DFT results

We ran r2SCAN meta-GGA on an H atom (neighbours In at 1.79 Å (which has 5 O), Zn at 1.96 Å (3 O); nearest O at 2.50 and 2.74 Å) at an O vacancy holding one H (charge 0; as H on metal; the missing O was bonded to 2 In and 1 Ga; nearest metals Ga at 1.9 Å, In at 2.3 Å, Zn at 2.7 Å, In at 2.7 Å and In at 3.6 Å) in InGaZnO$_4$ (amorphous, quench rate = 270 K/ps) (remark: not checked against measurements; a learned potential made the glass; it may ionize in a larger cell; this form is never the stable one in HSE06) and found that its ¹H a$_{iso}$ is 53.4 MHz, its ¹H hyperfine coupling tensor principal component (smallest in magnitude) is 49.6 MHz, its A$_{mid}$(¹H) (hyperfine principal value of intermediate magnitude) is 50.2 MHz and its ¹H A-tensor principal value (largest by absolute value) is 60.5 MHz.

We ran ωB97M-V//r2SCAN+rVV10 on SiH$_2$I$_2$ on clean AlN(10$\bar{1}$0) (molecularly adsorbed at 1.08 per nm²) (remark: not checked against measurements; at best metastable, as a reacted form is lower in r2SCAN+rVV10) and found that its E$_{ad}$ (negative values indicate attraction to the surface) is -3.33 eV.

When CH$_2$CHCH$_2$-precovered Ru(0001) (2.9 CH$_2$CHCH$_2$ per nm²) with adsorbed NH$_2$NH (slab area 1.02 × 10⁻¹⁴ cm² per cell) is calculated with RPBE//rev-vdW-DF2 (remark: the same calculation in rev-vdW-DF2 missed its lab check on clean surfaces), the E$_{form}$ using NH$_3$ gas and H$_2$ gas as references is 1.68 eV and the adsorption energy difference from the bare surface (positive if weaker) is 0.59 eV.

When an O atom (of a hydroxyl; neighbours In at 2.15 Å (which has 6 O), In at 2.17 Å (5 O), In at 2.40 Å (6 O); H at 0.994 Å; 0.99 Å from the defect) at interstitial H (charge +1; as a hydroxyl; nearest metals In at 2.6 Å, Ga at 2.6 Å, In at 2.7 Å, In at 3.1 Å and In at 3.2 Å) in amorphous multicomponent oxide with In, Ga and Zn cations in a mole ratio of 2:1:3 is calculated with r2SCAN with half a core hole (remark: such values missed their lab check; a learned potential made the glass; includes a lasting rearrangement of the glass), the O K-edge NEXAFS onset shift referenced to the same atom without the defect is 1.92 eV and the O K-edge XAS centroid shift vs. the same atom in the defect-free structure is 1.62 eV.